{"compound": "monoclinic zirconium(IV) oxide", "space_group": "P21/c, No. 14", "system": "H-Cl pair (H_i–Cl_O), in its lowest form at each charge", "method": "DD-r²SCAN", "remark": "not checked against measurements", "(2+/0) CTL above the VBM [eV]": 4.21, "pressure coefficient of the (+2/0) transition level relative to the valence band maximum [meV/GPa]": 11, "pressure derivative of the (+2/0) level depth below the conduction-band minimum [meV/GPa]": -9}
{"compound": "cubic aluminium antimonide (AlSb)", "space_group": "F-43m, No. 216", "system": "interstitial Ti atom", "method": "r²SCAN+rVV10 with HSE06 band edges", "remark": "a lower state may be missing; spin-orbit coupling matters here, and is left out; less sure for a partly filled d or f shell; a charge may not be stable", "(2+/+) CTL above the VBM [eV]": 0.23, "(2+/+) CTL below the CBM [eV]": 1.53}
{"compound": "β-Ga2O3", "space_group": "C2/m", "system": "Cr on Ga's site, on the Ga site with 6 O neighbours at a mean 2.00 Å, net spin 2 μB at charge +1 and 3 μB at charge 0", "method": "HSE", "(+/0) CTL above the VBM [eV]": 1.21, "(+/0) CTL below the CBM [eV]": 3.00}
{"compound": "diamond (carbon)", "system": "substitutional Mo", "method": "HSE", "remark": "not converged with the cell's size; less sure for a partly filled d or f shell; the host's gap may be too narrow", "(0/-) CTL above the VBM [eV]": 4.01, "(0/-) CTL below the CBM [eV]": 1.29}